Calculated properties

compound & space group & case & method & remark & result & experiment \\
\hline
SrNdInO4 & I4mm & - & r²SCAN & - & heat of formation -2.71 eV/atom & - \\
Ti2Pt3 & Cmcm & - & Eliashberg theory (on r²SCAN's linear response, with PBEsol's spin-orbit correction) & - & electron–phonon coupling constant times mean square phonon energy (r2SCAN, including any spin–orbit correction) 113 meV²; logarithmic average phonon frequency ω$_{log}$ in r2SCAN, including any spin-orbit correction 10.6 meV & - \\
Pd$_{2}$IrBa$_{6}$ & Pnnm, #58 & - & r²SCAN & the magnetic order is undecided & maximum local magnetic moment 0.01 μ_B; volume magnetization μ$_{0M}$ 0.01 T; magnitude of the spin polarization at the Fermi level 25 % & - \\
Co$_{3}$Fe$_{2}$Si & P$\bar{3}$m1, #164 & - & r²SCAN, from the optical spectrum & - & plasma frequency of the Drude term 5.97 eV & - \\
ScMoSi & Pnma & - & linear response in r²SCAN & - & dimensionless e-ph coupling constant 0.23 & - \\
Pm$_{2}$Se$_{3}$ & Pnma, #62 & - & HSE06 & 4f levels left out & computed electronic band gap 0.93 eV & - \\
hexagonal diamond Si & P6$_{3}$/mmc, #194 & (21$\bar{3}$0) surface & r²SCAN & - & valence band maximum below the vacuum level 5.14 eV & Si (Fd-3m): ionisation energy 5.17 eV \\
chalcopyrite AlLiTe$_{2}$ & - & temperature: 300, mass of: Li, mass: 39.0 & Boltzmann equation in r²SCAN, with Li's mass set to 39 & - & coherence fraction κ$_{C}$/(κ$_{P}$ + κ$_{C}$) at room temperature from r2SCAN BTE calculations with one element's mass modified 1.63 %; 4-phonon to total scattering rate ratio τ$_{4ph}$⁻¹/τ$_{tot}$⁻¹ for heat-carrying modes with one element's mass rescaled (phonon BTE, r2SCAN, 300 K) 16.2 %; κ-weighted median phonon MFP at room temperature with mass substitution on one element (Boltzmann transport, r2SCAN meta-GGA) 101.8 nm; lattice thermal conductivity along the a axis at room temperature from the Boltzmann transport equation in r2SCAN with the atomic mass of one element changed 4.62 W/mK; phonon thermal conductivity along the b axis at room temperature from r²SCAN Boltzmann transport calculations with the mass of one atomic species modified 4.62 W/mK; r²SCAN Boltzmann transport lattice thermal conductivity κ$_{lat}$ along c at room temperature with an artificial mass for one element 5.93 W/mK & - \\
Al$_{4}$ZnNi & P4/mmm, #123 & spin-orbit: if heavy & isotropic Eliashberg theory in r²SCAN & - & superconducting critical temperature T$_{c}$ (isotropic Migdal–Eliashberg, r2SCAN, with any spin–orbit coupling correction) 0.0 K & - \\
AgCu$_{4}$Nd & F$\bar{4}$3m, #216 & - & r²SCAN & - & shear modulus 37 GPa; Young's modulus 100 GPa & - \\
NiIrO4 & Cmmm & - & r²SCAN+DMFT at 600 K & with mostly assumed scattering & paramagnetic DMFT electronic thermal conductivity at 600 K 6.6 W/mK & - \\
Mo$_{2}$W$_{5}$Ta$_{5}$ & C2/m, #12 & - & r²SCAN & - & density 16.80 g/cc; signed distance to the hull of all other phases (positive above) 28 meV/atom; E$_{coh}$ 7.69 eV/atom; density of states at the Fermi level 0.51 per eV per atom & - \\